First-principles data

r²SCAN+D3(BJ) run on Hf2TaSe6 [R-3] finished: DOS near E_F (about ±0.2 eV) = 0.403 states/eV per atom
PBEsol+SOC run on Co3Pt2 [#164] finished: DOS near E_F (about ±0.2 eV) = 0.968 states/eV per atom, maximum atom-resolved spin moment = 1.812 Bohr magnetons, maximum on-site orbital magnetic moment (absolute value) = 0.098 Bohr magnetons
SOGGA run on Fe2Pd2Ni3 [C2/m] finished: DOS near E_F (about ±0.2 eV) = 0.969 states/eV per atom, spin polarization near the Fermi level = -70.45 %, maximum atom-resolved spin moment = 2.831 Bohr magnetons
r2SCAN meta-GGA run on Fe5Ga2Si [#139] finished: DOS near E_F (about ±0.2 eV) = 0.961 states/eV per atom, spin polarization near the Fermi level = -50.76 %, maximum atom-resolved spin moment = 2.561 Bohr magnetons
HSE06 hybrid DFT run on Pb2Se3 [#166], on the lattice of Sn2Se3 finished: DOS near E_F (about ±0.2 eV) = 0.472 states/eV per atom
r2SCAN meta-GGA run on Gd2Ni2In [#127] finished: DOS near E_F (about ±0.2 eV) = 0.728 states/eV per atom, spin polarization near the Fermi level = 0.50 %, G_H = 35.08 GPa, Hill-averaged Young's modulus = 92.40 GPa, C11 = 122.7 GPa, C12 = 63.87 GPa
WC run on Sc3Cu2Li [P4/mmm] finished: DOS near E_F (about ±0.2 eV) = 0.839 states/eV per atom
WC run on MgTa4InC2 [P-6m2] finished: DOS near E_F (about ±0.2 eV) = 0.420 states/eV per atom
TPSS run on PdNiSi [#129] finished: DOS near E_F (about ±0.2 eV) = 0.137 states/eV per atom
TPSS run on V3GaC [#221] finished: DOS near E_F (about ±0.2 eV) = 1.048 states/eV per atom, spin polarization near the Fermi level = 7.71 %, maximum atom-resolved spin moment = 0.493 Bohr magnetons
r²SCAN+D3(BJ) run on WSnS2Se2 [#160] finished: DOS near E_F (about ±0.2 eV) = 0.137 states/eV per atom
r²SCAN+rVV10 run on Fe2B3 [#63] finished: DOS near E_F (about ±0.2 eV) = 0.455 states/eV per atom, spin polarization near the Fermi level = -14.31 %, maximum atom-resolved spin moment = 2.325 Bohr magnetons
HSE03 run on NbNi2Si [Fm-3m] finished: DOS near E_F (about ±0.2 eV) = 0.365 states/eV per atom, average v_F = 5.983 10⁵ m/s
r2SCAN meta-GGA run on Ba2DyBiO6 [#225], at 8 GPa (remark: doubtful: the average over energy may be far from the value at the Fermi level itself, and can even change the other way) finished: DOS near E_F (about ±0.2 eV) = 0.319 states/eV per atom
DFT (PBEsol) run on Mo2WPd3AlGe2 [#6] finished: DOS near E_F (about ±0.2 eV) = 0.779 states/eV per atom
vdW-DF2 run on Hf3IrAu2Al3 [#189], at 12 GPa finished: DOS near E_F (about ±0.2 eV) = 0.485 states/eV per atom
OFR2 run on LaZrC2 [R-3m], on the lattice of LaZrN2 finished: DOS near E_F (about ±0.2 eV) = 0.704 states/eV per atom, average v_F = 3.798 10⁵ m/s
SCAN run on γ-Cu3Sn finished: DOS near E_F (about ±0.2 eV) = 0.198 states/eV per atom, average v_F = 13.11 10⁵ m/s
DFT-LDA run on B2 NiTi [#221], at 16 GPa finished: DOS near E_F (about ±0.2 eV) = 1.309 states/eV per atom, average v_F = 3.638 10⁵ m/s
DFT (PBEsol) run on SrCoHgGa2 [P4/mmm] finished: DOS near E_F (about ±0.2 eV) = 0.594 states/eV per atom
DFT (PBEsol) run on Ni2Cu3 [#71], +1% biaxial strain in the (100) plane finished: DOS near E_F (about ±0.2 eV) = 1.002 states/eV per atom, maximum atom-resolved spin moment = 0.110 Bohr magnetons, E(ε) − E(0) = 2.362 meV atom⁻¹, average in-plane stress (σ_xx + σ_yy)/2 (tensile > 0) = 3.405 GPa
MGGAC run on Al5SiS4 [#87], at 12 GPa finished: DOS near E_F (about ±0.2 eV) = 0.241 states/eV per atom
HSE06 hybrid DFT run on CrRu2Rh6 [#12] finished: DOS near E_F (about ±0.2 eV) = 0.748 states/eV per atom
DFT-LDA run on PtZrSe3Te [#6], +0.75% uniaxial strain along [001] finished: DOS near E_F (about ±0.2 eV) = 0.208 states/eV per atom
DFT (PBEsol) run on NiAs-type IrSn, at 6 GPa finished: DOS near E_F (about ±0.2 eV) = 0.372 states/eV per atom, average v_F = 8.153 10⁵ m/s
HSE06 hybrid DFT run on LuPtC2 [P4/nmm] finished: DOS near E_F (about ±0.2 eV) = 0.191 states/eV per atom
DFT (PBEsol) run on titanium (Ti) [#191], +1% uniaxial strain along [0001] (remark: doubtful: the average over energy may be far from the value at the Fermi level itself, and can even change the other way) finished: DOS near E_F (about ±0.2 eV) = 0.998 states/eV per atom
LDA+U+SOC run on Sc2Ir3PdSi4 [#115] finished: DOS near E_F (about ±0.2 eV) = 0.429 states/eV per atom
PBEsol+SOC run on Y3SiN [#221], on the lattice of Y3GeN finished: DOS near E_F (about ±0.2 eV) = 0.551 states/eV per atom
r²SCAN+rVV10 run on TiIrCoCu [#216], on the lattice of TiIrCoAl finished: DOS near E_F (about ±0.2 eV) = 0.926 states/eV per atom, average v_F = 2.220 10⁵ m/s, spin polarization near the Fermi level = -75.50 %, maximum atom-resolved spin moment = 1.508 Bohr magnetons
r2SCAN meta-GGA run on MoCo2Cu [#139] finished: DOS near E_F (about ±0.2 eV) = 0.574 states/eV per atom, average v_F = 3.821 10⁵ m/s
r2SCAN meta-GGA run on Ag6Au2In [#71], on the lattice of Cu2Ag6In finished: DOS near E_F (about ±0.2 eV) = 0.256 states/eV per atom